Calculated properties

| Compound | Space group | Method | Volume [Å³ per atom] |
|---|---|---|---|
| OsCeB$_4$ | Cmmm, orthorhombic | DFT-r2SCAN | 10.6 |
| I-WCu$_2$S$_4$ | I$\bar{4}$2m, tetragonal | HSEsol | 20.5 |